Simulation summary

- LuPtP (P$\bar{6}$m2), relaxed using the r2SCAN functional: r²SCAN with spin–orbit coupling + Boltzmann transport with a constant mean free path (remark: the same calculation in r2SCAN missed its lab check; the lattice has imaginary phonons at 295 K in one or more functionals) effective carrier density derived from the magnitude of the averaged Hall coefficient at 295 K 2.18 ×10²² cm⁻³, μ$_{Hall}$/ℓ (T = 295 K, MFP ℓ in nm) 1.78 cm² V⁻¹ s⁻¹
- Hf$_2$Al (I4/mcm), relaxed using the r2SCAN functional: PBEsol + Boltzmann transport with a constant mean free path (remark: the same calculation in r2SCAN missed its lab check; so anisotropic that a polycrystal's value can lie far from the mean) effective carrier density derived from the magnitude of the averaged Hall coefficient at 295 K 2.79 ×10²² cm⁻³, μ$_{Hall}$/ℓ (T = 295 K, MFP ℓ in nm) 1.72 cm² V⁻¹ s⁻¹
- 4H-metallic silver, relaxed using the r2SCAN functional: PBEsol + Boltzmann transport with a constant mean free path (remark: the same calculation in r2SCAN missed its lab check) effective carrier density derived from the magnitude of the averaged Hall coefficient at 295 K 9.58 ×10²² cm⁻³, μ$_{Hall}$/ℓ (T = 295 K, MFP ℓ in nm) 0.752 cm² V⁻¹ s⁻¹
- Zr$_3$Rh$_5$ (Cmcm), crystal structure from r²SCAN, cell edges b, c, a in order of increasing length: r²SCAN with spin–orbit coupling + Boltzmann transport with a constant mean free path (remark: the same calculation in r2SCAN missed its lab check) effective carrier density derived from the magnitude of the averaged Hall coefficient at 295 K 19.2 ×10²² cm⁻³, μ$_{Hall}$/ℓ (T = 295 K, MFP ℓ in nm) 0.125 cm² V⁻¹ s⁻¹
- Lu2Pd2In (P4/mbm), r2SCAN structure: r²SCAN with spin–orbit coupling + Boltzmann transport with a constant mean free path (remark: the same calculation in r2SCAN missed its lab check) effective carrier density derived from the magnitude of the averaged Hall coefficient at 295 K 3.60 ×10²² cm⁻³, μ$_{Hall}$/ℓ (T = 295 K, MFP ℓ in nm) 0.862 cm² V⁻¹ s⁻¹
- YAgSb2 (P4/nmm), r2SCAN structure: PBEsol + Boltzmann transport with a constant mean free path (remark: the same calculation in r2SCAN missed its lab check; may not be converged; so anisotropic that a polycrystal's value can lie far from the mean) effective carrier density derived from the magnitude of the averaged Hall coefficient at 295 K 21.8 ×10²² cm⁻³, μ$_{Hall}$/ℓ (T = 295 K, MFP ℓ in nm) 0.127 cm² V⁻¹ s⁻¹
- Mo2C (Pbcn), r2SCAN structure, axes a < c < b: HSE06 + Boltzmann transport with a constant mean free path (remark: the same calculation in r2SCAN missed its lab check) effective carrier density derived from the magnitude of the averaged Hall coefficient at 295 K 5.91 ×10²² cm⁻³, μ$_{Hall}$/ℓ (T = 295 K, MFP ℓ in nm) 0.977 cm² V⁻¹ s⁻¹
- LiAg$_2$Al (Fm$\bar{3}$m), relaxed using the r2SCAN functional: LAK + Boltzmann transport with a constant mean free path (remark: the same calculation in r2SCAN missed its lab check) effective carrier density derived from the magnitude of the averaged Hall coefficient at 295 K 10.1 ×10²² cm⁻³, μ$_{Hall}$/ℓ (T = 295 K, MFP ℓ in nm) 0.707 cm² V⁻¹ s⁻¹
- orthorhombic palladium monosilicide, r2SCAN-optimized geometry with lattice parameters b < a < c: PBEsol + Boltzmann transport with a constant mean free path (remark: the same calculation in r2SCAN missed its lab check) effective carrier density derived from the magnitude of the averaged Hall coefficient at 295 K 6.43 ×10²² cm⁻³, μ$_{Hall}$/ℓ (T = 295 K, MFP ℓ in nm) 0.700 cm² V⁻¹ s⁻¹
- Pt$_5$ZnP (P4/mmm), relaxed using the r2SCAN functional: HSE06 + Boltzmann transport with a constant mean free path (remark: the same calculation in r2SCAN missed its lab check) effective carrier density derived from the magnitude of the averaged Hall coefficient at 295 K 1.58 ×10²² cm⁻³, μ$_{Hall}$/ℓ (T = 295 K, MFP ℓ in nm) 2.55 cm² V⁻¹ s⁻¹
- epsilon-Ti2N (P42/mnm), r2SCAN structure: LAK + Boltzmann transport with a constant mean free path (remark: the same calculation in r2SCAN missed its lab check; so anisotropic that a polycrystal's value can lie far from the mean) effective carrier density derived from the magnitude of the averaged Hall coefficient at 295 K 2.50 ×10²² cm⁻³, μ$_{Hall}$/ℓ (T = 295 K, MFP ℓ in nm) 1.94 cm² V⁻¹ s⁻¹
- D023 zirconium trialuminide, relaxed using the r2SCAN functional: HSE06 + Boltzmann transport with a constant mean free path (remark: the same calculation in r2SCAN missed its lab check) effective carrier density derived from the magnitude of the averaged Hall coefficient at 295 K 7.02 ×10²² cm⁻³, μ$_{Hall}$/ℓ (T = 295 K, MFP ℓ in nm) 0.457 cm² V⁻¹ s⁻¹